Simulation summary

Mg2RuPdZn (Imm2)
functional: PBEsol
formation enthalpy: -0.1 eV per atom

Ag2CuSiO4 (I-4)
functional: PBEsol
volume per atom: 13 Å^3/atom